r2SCAN meta-GGA run on Ir₂B (space group P6₃/mmc) finished: crystal density = 18.5 g cm⁻³